Calculations on the short-circuited TiN(111)/Pca2_1-ZrO2(001)/TiN(111) heterostructure with each electrode terminated by its Ti plane (8 cation planes thick, rock-salt TiN strained to fit the film, abrupt single-domain model, polarization counted from cubic fluorite, with 1 O added for each outermost cation at its top interface) with PBEsol with a finer k-mesh on r2SCAN+rVV10 geometries (remark: not checked against measurements) yield a ΔE (Pup state minus P_down state) of -0.30 J/m². Calculations on an MFM capacitor at V = 0 (film: Pca21 Hf0.5Zr0.5O2 (001), both electrodes: W (110)) (8 cation planes thick, ordered alloy, bcc W strained to fit the film, abrupt single-domain model, polarization counted from cubic fluorite, with Mo in place of all the outermost cations and 1 O added for each outermost cation at its top interface) with LDA on r2SCAN+rVV10 geometries (remark: not checked against measurements; an energy is sensitive to spin) yield a ΔE (Pup state minus P_down state) of -1.16 J/m². With PBEsol with a finer k-mesh on r2SCAN+rVV10 geometries, we obtain for a wurtzite Al0.67Sc0.33N(0001) film sandwiched between Ti-terminated TiN(111) electrodes under short-circuit conditions (8 cation planes thick, ordered alloy with zigzag chains of the rarer cation, rock-salt TiN strained to fit the film, single domain, with Al in place of the metal of the electrode's first plane at its top interface) (remark: not checked against measurements; the electrode is strained by up to 5.6%; an interface reacted) a ΔE (Pup state minus P_down state) of -1.25 J/m². With PBEsol on r2SCAN+rVV10 geometries, we obtain for a shorted capacitor of tetragonal (P4mm) PbZr0.5Ti0.5O3 (001) between TiN(001) electrodes (16 cation planes thick, ending in (Zr,Ti)O2 below and PbO above, ordered alloy, rock-salt TiN strained to fit the film, abrupt single-domain model) (remark: not checked against measurements; the electrode is strained by up to 5.5%) a ΔE (Pup state minus P_down state) of 0.61 J/m². With PBEsol with a finer k-mesh on r2SCAN+rVV10 geometries, we obtain for ferroelectric orthorhombic (Pca2_1) Hf0.5Zr0.5O2(001) sandwiched between RuAl(110) electrodes under short-circuit conditions (8 cation planes thick, ordered alloy, CsCl-type RuAl strained to fit the film, abrupt single-domain model, polarization counted from cubic fluorite, with 1 O removed for each outermost cation at its top interface) (remark: not checked against measurements) a ΔE (Pup state minus P_down state) of 0.40 J/m². Calculations on the short-circuited TaN(111)/Pca2_1-Hf0.5Zr0.5O2(001)/TaN(111) heterostructure with each electrode terminated by its Ta plane (8 cation planes thick, ordered alloy, rock-salt TaN strained to fit the film, abrupt single-domain model, polarization counted from cubic fluorite, with 1/2 O removed and 1/2 F added for each outermost cation at its top interface) with spin-polarized r2SCAN+rVV10 on geometries relaxed without spin (remark: not checked against measurements; an electrode reconstructed) yield a ΔE (Pup state minus P_down state) of -0.40 J/m². Calculations on a shorted capacitor of polar (Pca21) Hf0.5Zr0.5O2 (001) between O-ended RuO2(100) electrodes (8 cation planes thick, ordered alloy, rutile RuO2 strained to fit the film, abrupt single-domain model, polarization counted from cubic fluorite, with 1/2 O removed and 1/2 F added for each outermost cation at its top interface) with spin-polarized r2SCAN+rVV10 on geometries relaxed without spin (remark: not checked against measurements; an electrode reconstructed; an energy is sensitive to spin) yield a ΔE (Pup state minus P_down state) of 0.35 J/m².